r²SCAN run on cubic Sn19Zn4Sr4 in I-43m finished: incompressibility = 43 GPa
r2SCAN, harmonic run on Ti4GaC3 in P63/mmc finished: highest r2SCAN phonon frequency = 722 cm⁻¹, lowest r2SCAN vibrational frequency among modes that double the unit cell (negative for an imaginary mode) = 37 cm⁻¹, upper-to-lower edge frequency ratio of the lowest phonon band gap (r2SCAN, 1 if no gap) = 1.02, volumetric lattice heat capacity C_V/V at 298 K from r2SCAN harmonic phonons = 2.55 MJ/(m³·K)
HSE06 with spin-orbit coupling run on monoclinic PbTl4O3 in Cm finished: HSE06 spin splitting at the conduction band minimum = 3 meV, linear-in-k spin-splitting parameter of the conduction band edge from HSE06 = 0.32 eV Å, Rashba contribution to the spin texture at the conduction band edge (HSE06) = 50 %, single-axis share of the spin texture at the conduction band minimum in HSE06 = 96 %, overall uniaxial spin fraction at the conduction band minimum in HSE06 = 85 %, HSE06 VBM valley splitting = 0.000 meV
AMSET without the carriers' screening of phonons (r2SCAN's bands fitted to HSE06's, without spin-orbit coupling) run on orthorhombic UBiBaKO7 in Imma, temperature: 900, bands: hse06, carriers: electrons, doping: 19 finished: n-type Seebeck coefficient S (10¹⁹ cm⁻³, 900 K, AMSET) = -579 μV K⁻¹, (S²σ)_max (n-type, T = 900 K, AMSET) = 2.4 μW/(cm K²), maximum n-type power factor along the best axis at 900 K (AMSET) = 6.9 μW/(cm K²), best-to-worst-axis S²σ ratio at 900 K from AMSET, at the electron concentration that maximizes the best-axis S²σ = 83.7, peak dimensionless figure of merit for electron carriers at 900 K with an assumed phonon thermal conductivity κ_ph = 0.20
r²SCAN run on tetragonal Ti3Ba3H2O7 in P4/mmm (remark: the magnetic order is undecided) finished: net magnetization = 0.02 μB/atom
r²SCAN run on monoclinic SnIn3Ni2O8 in C2/m finished: G = 45 GPa, E-modulus = 123 GPa
r²SCAN run on Zn2Si2As3P in C2, (30-1) surface finished: γ_surf = 0.85 J m-2
HSEsol run on triclinic Cd3MgSi4P8 in P1 finished: calculated E_g (direct) = 2.38 eV, calculated fundamental gap including spin–orbit effects = 2.28 eV, ρ = 3.61 g/cc, formation energy ΔE_cp relative to the most competing phases = 2 meV atom⁻¹
r²SCAN run on Ba6Ga2O in P21/c (remark: the magnetic order is undecided) finished: net magnetization = 0.13 μB/atom
HSE06 run on triclinic Nb8TiZr7O24N8 in P1 finished: calculated band-gap energy = 3.00 eV
isotropic Eliashberg theory in r2SCAN run on hexagonal SnGaSr in P-6m2 finished: isotropic Eliashberg T_c (r2SCAN) = 0.4 K
Meep, on r2SCAN with the gap of HSE06 run on orthorhombic ordered In0.5Ga0.5N in Pna21 finished: wire-grid ER (193 nm) = 37.1 dB, WGP transmittance T at λ = 193 nm = 24 %
anisotropic Eliashberg theory in r2SCAN run on tetragonal ZnRu4Si3 in P4/nbm, spin-orbit: if heavy finished: anisotropic Eliashberg T_c (r2SCAN, with any spin-orbit correction) = 0.0 K
r2SCAN+rVV10 run on trigonal Ge4SbTe4 in P3m1 finished: incompressibility = 36 GPa
r2SCAN, for the best-conducting or the mean polarisation run on perovskite NiCaH3 finished: lowest plasmon energy for the most conductive or the average polarisation = 1.98 eV
r2SCAN, for the best-conducting or the mean polarisation run on tetragonal AgSb2As in P4mm finished: lowest plasmon energy for the most conductive or the average polarisation = 15.49 eV
r2SCAN+rVV10 run on orthorhombic CuRb3O2F2 in Pmma finished: ρ = 3.76 g/cc, formation energy ΔE_cp relative to the most competing phases = 94 meV atom⁻¹, E_coh = 3.68 eV per atom
HSE06 run on hexagonal BeNaSb in P63/mmc finished: calculated band-gap energy = 1.50 eV
r²SCAN run on rhombohedral BAsO3 in R3c finished: total (electronic + ionic) dielectric constant = 7.7
phonons alone in r2SCAN, at 300 K run on hexagonal NbTi2B6 in P6/mmm, spin-orbit: if heavy finished: intrinsic (phonon-limited) resistivity ρ_e-ph at T = 300 K (r²SCAN plus SOC correction, if any) = 5.55 μΩ-cm, r2SCAN electron mean free path at 300 K, including any spin-orbit correction = 18.7 nm
strained cells' levels (r2SCAN, without spin-orbit coupling) run on half-Heusler BiNiLu, temperature: 300, bands: hse06, carriers: holes, doping: 19 finished: hole deformation potential = 2.3 eV
r2SCAN+rVV10 run on monoclinic WBiO4F in P21/c finished: calculated E_g (direct) = 3.94 eV
r²SCAN run on hexagonal WH2 in P63mc, (11-23) surface plane finished: γ_surf = 0.39 J m-2
optB86b-vdW run on tetragonal WTaSe in P4/nmm finished: ρ = 13.36 g/cc, formation energy ΔE_cp relative to the most competing phases = 182 meV atom⁻¹, Fermi-level density of states = 0.56 per eV per atom